formula	space group	case	method	remark	CBM effective mass [m0]
GaAlO3	R3, no. 146	-	LAK	-	0.34
ordered Ba0.5Sr0.5HfO3	P4/mmm, no. 123	-2% uniaxial strain along [010]	DFT (PBE)	-	0.47
ordered Sn0.2Si0.8C	R3m, no. 160	-1% biaxial strain in the (0001) plane	PBE+D3	-	0.38
Zr3PtS8	R-3m, no. 166	-3% biaxial strain in the (11-20) plane	GFN1-xTB (tight binding)	doubtful	0.79
Pb3Tl2O5F2	I4/mmm, no. 139	on the lattice of Pb3In2O5F2	DFT (PBEsol)	doubtful	0.35
Pb2ZrSnO6	Amm2	-	DFT (r2SCAN)	-	0.33
ZnPbO2	P4mm, no. 99	-3% uniaxial strain along [100], other dimensions held	DFT (LDA)	-	0.50
Sn3S5Se	P3m1, no. 156	+1% uniaxial strain along [11-20]	PBE+D3(BJ)	-	0.37
Cs6ZnSnS6	Cm	-2.4% biaxial strain in the (100) plane	DFT (PBEsol)	-	0.43
ordered Al0.5Ga0.5P0.75As0.25	Pm, no. 6	at 1.5 GPa	DFT (PBEsol)	doubtful	0.30
thortveitite-type Mg2As2O7	C2/m	-	WC	-	0.39
In3Ga2AlP6	Cm, no. 8	+2% uniaxial strain along [100]	DFT (r2SCAN)	-	0.12
CaCd2ZnO4	Amm2, no. 38	-	r2SCAN+D4	-	0.20
In2Sn2O7	C2/m, no. 12	at 6 GPa	rSCAN	-	0.24
CdScInO4	R3m	-1.5% uniaxial strain along [0001]	RPBE	-	0.25
Ba3Pb2O7	I4/mmm, no. 139	-	DFT (PBEsol)	-	0.30
Sr2PbSnO6	Fm-3m, no. 225	on the lattice of Sr2TiSnO6	DFT (PBEsol)	-	0.20
AsFeO3	R3m, no. 160	-	DFT (PBE)	-	4.63
ordered Sc0.625In0.375N	Pmm2, no. 25	+1.6% uniaxial strain along [010]	PW91	-	0.33
SiGe	R-3m	+1.5% uniaxial strain along [0001], other dimensions held	revPBE	-	0.19
BaCaTiSnO6	I-4, no. 82	-	DFT (PBE)	-	0.66
ordered Mg0.375Zn0.625O	Imm2, no. 44	-	DFT (LDA)	-	0.23
ordered W0.5Mo0.5O3	Pmc21, no. 26	+1% biaxial strain in the (001) plane	vdW-DF-C09	-	0.90
orthorhombic La2TiO5	-	+2% biaxial strain in the (001) plane	DFT (r2SCAN)	-	2.33
Ga3Al3NP5	Pmm2	-	DFT (LDA)	doubtful	0.25
ordered Cd0.75Zn0.25Te	P3m1, no. 156	-	DFT (PBEsol)	-	0.07
LiPtO6Cl	P312, no. 149	-	RPBE	-	1.60
ordered Mg0.5Zn0.5Se	Cm, no. 8	-	DFT (r2SCAN)	-	0.18
ordered Zn2Ge0.5Si0.5O4	I-4, no. 82	+2% uniaxial strain along [110], other dimensions held	DFT (PBE)	-	0.28
Zr3GeO8	C2/m	-	PBE+rVV10L	-	0.61
SnMgO2	P4mm, no. 99	-	DFT (r2SCAN)	-	0.50
La4CuAlO8	C2/m	+2.4% biaxial strain in the (010) plane, other dimensions held	PBE+U	doubtful	1.56